Computed values

Within DFT-r2SCAN, Er4Rh7Sb6 (#229) is found to have a critical temperature T_c (Coulomb pseudopotential μ* = 0.10, 4f moments excluded) of 1.2 K and a critical temperature T_c (Coulomb pseudopotential μ* = 0.16, 4f moments excluded) of 0.28 K.